Calculated properties

crystal  space group  method  result
monoclinic Au3 Cu2 Ga2  #12  r²SCAN  width of the hyperbolic region 0.00 eV; mean imaginary part of the interband dielectric function from 800 to 2500 nm 49
Sc3HfAl8  P3m1  r²SCAN  cell volume per atom 18 Å3/atom
PdCu2Zn4  I4/mmm  r²SCAN  formation energy -0.2 eV per atom
C14H20Co3N22O10  P-1  r2SCAN+rVV10  formation energy -0.2 eV per atom